Task: estimate the HSE06 result for HfInCuO4 (Pmc2_1).
Answer: density of states within about 0.4 eV of the Fermi energy 0.119 states/eV per atom

Task: estimate the PBEsol result for Co-site Si (Si_{Co}) in dicobalt boride (I4/mcm) (25% Si doping).
Answer: density of states within about 0.4 eV of the Fermi energy 0.655 states/eV per atom, near-E_F spin polarization -14.86 %, total spin moment per cell 0.510 μ_B and maximum local spin moment 0.260 μ_B

Task: estimate the LDA result for Zn-site Mo (Mo_{Zn}) in ZnTi2N MAX phase (substitution level 1/8).
Answer: density of states within about 0.4 eV of the Fermi energy 0.644 states/eV per atom

Q: What does r2SCAN give for Sn11AlZr20 (Amm2)?
A: The density of states within about 0.4 eV of the Fermi energy is 0.571 states/eV per atom.